{"formula": "amorphous Ga-Zn oxide (Ga:Zn = 1:2)", "case": "O vacancy holding one H (charge 0; as H on metal; the missing O was bonded to 1 Ga and 3 Zn; nearest metals Ga at 1.7 Å, Zn at 2.0 Å, Zn at 2.8 Å, Zn at 3.1 Å and Ga at 3.5 Å)", "xc": "LAK on r2SCAN geometries", "remark": "not checked against measurements; a learned potential made the glass; the structure isn't a minimum in HSE06; it may ionize in a larger cell; this form is never the stable one in HSE06", "RMS field spread σB of the whole In, Ga and H EPR hyperfine pattern about its center of gravity [mT]": 3.7, "standard deviation of the complete electron paramagnetic resonance line shape from hyperfine coupling to all indium, gallium and hydrogen nuclei but the single largest contributor [mT]": 2.9, "effective fraction of the ~160-atom cell over which the spin is delocalised (participation ratio)": 0.039}
{"formula": "non-crystalline In–Ga–Zn oxide with [In]:[Ga]:[Zn] = 1:1:2", "case": "O vacancy with one H 4.3 Å away (charge 0; as H on metal; the missing O was bonded to 2 In and 2 Zn; the metals nearest to the vacant site are Zn at 1.9 Å, In at 2.1 Å, Zn at 2.2 Å, Zn at 2.6 Å and Zn at 3.2 Å)", "xc": "HSE06 on r2SCAN geometries", "remark": "not checked against measurements; a learned potential made the glass; it may ionize in a larger cell; this form is never the stable one in HSE06", "RMS field spread σB of the whole In, Ga and H EPR hyperfine pattern about its center of gravity [mT]": 150.0, "standard deviation of the complete electron paramagnetic resonance line shape from hyperfine coupling to all indium, gallium and hydrogen nuclei but the single largest contributor [mT]": 17.3, "effective fraction of the ~160-atom cell over which the spin is delocalised (participation ratio)": 0.085}
{"formula": "amorphous In-Ga-Zn oxide (In:Ga:Zn = 1:2:1)", "case": "O vacancy with one H 3.7 Å away (charge 0; as H on metal; the missing O was bonded to 1 In and 2 Ga; the metals nearest to the vacant site are In at 1.7 Å, Ga at 1.8 Å, In at 2.7 Å, Ga at 2.8 Å and Ga at 3.2 Å)", "xc": "HSE06 on r2SCAN geometries", "remark": "not checked against measurements; a learned potential made the glass; it may ionize in a larger cell; this form is never the stable one in HSE06", "RMS field spread σB of the whole In, Ga and H EPR hyperfine pattern about its center of gravity [mT]": 249.4, "standard deviation of the complete electron paramagnetic resonance line shape from hyperfine coupling to all indium, gallium and hydrogen nuclei but the single largest contributor [mT]": 42.2, "effective fraction of the ~170-atom cell over which the spin is delocalised (participation ratio)": 0.050}